{"compound": "Pb5S2SeTe2", "space_group": "I4mm", "system": "+2% biaxial strain in the (110) plane", "method": "r²SCANh", "computed band gap [eV]": 1.34}